Crystal & Symmetry & Case & Theory & Remark & Result \\
\hline
(10$\bar{1}$0)-oriented rhombohedral gallium(III) fluoride surface & - & film thickness 5.8 Å & HSE06 hybrid DFT & - & ionization energy 11.52 eV \\
CaLa$_{2}$SnN & P2/m & - & SOGGA & - & density of states within about 0.4 eV of the Fermi level 0.483 states/eV per atom \\
(100)-oriented Ir$_{2}$Co surface & C2/m & film thickness 4.7 Å & BLYP & - & calculated band gap 0.00 eV \\
CuSnSb & F$\bar{4}$3m & Ni on the Cu site (Ni$_{Cu}$), 1/8 substitution & r2SCAN meta-GGA & doubtful & substitution energy -0.48 eV \\
Zr$_{2}$TiN$_{2}$ & C2/m & - & PET-MAD-S 1.6 (machine-learned potential) & - & shear modulus (Hill average) 117.0 GPa; Young's modulus (Hill average) 289.2 GPa; Poisson's ratio (Hill average) 0.236; longitudinal speed of sound in a polycrystal 7.308 km/s; transverse speed of sound in a polycrystal 4.298 km/s; elastic Debye temperature 595.0 K \\
ScHfAu$_{4}$ & C2/m & - & DFT (PBEsol) & - & formation energy -0.76 eV/atom \\
(10$\bar{1}$0)-oriented La$_{6}$IrSn$_{2}$ surface & P$\bar{6}$2m & film thickness 14.7 Å & HISS & doubtful: it includes the strain energy of another functional's geometry & surface energy 0.76 J/m2 \\
CdI2-type SiS2 & P-3m1 & Ru substituting for Si, 1 in 9 & DD-r2SCANH & - & net spin moment of the cell 2 μB; largest spin moment on one atom 1.317 μB \\
(11$\bar{2}$0)-oriented Na$_{2}$TiTeO$_{6}$ surface & R$\bar{3}$ & film thickness 5.4 Å & N12 & - & ionization energy 5.82 eV \\
NbRhCo$_{2}$ & P4/mmm & Fe on the Rh site (Fe$_{Rh}$), 1/8 substitution & DFT (PBEsol) & - & substitution energy 0.68 eV \\
LuScO$_{3}$ (lutetium scandium oxide) & Pnma & (100) slab, film thickness 5.6 Å & HSE06 hybrid DFT & - & surface energy 1.42 J/m2 \\
(100)-oriented YCo$_{2}$P$_{2}$ surface & P4/nmm & film thickness 5.8 Å & r2SCAN meta-GGA & - & density of states within about 0.2 eV of the Fermi level 0.559 states/eV per atom; spin polarisation near the Fermi level -22.84 %; largest spin moment on one atom 1.408 μB \\